According to rev-vdW-DF2//r2SCAN+rVV10, HNEt2 adsorbed on amorphous Al2O3 with 7.2 OH per nm² (adsorbed as the whole molecule, 0.90 per square nanometre) (remark: not checked against measurements; one small patch, and a learned potential made the glass; the surface is metastable, as it has a lower form) has an adsorption energy, defined as E(adsorbate/surface) − E(surface) − E(free adsorbate) of -1.33 eV.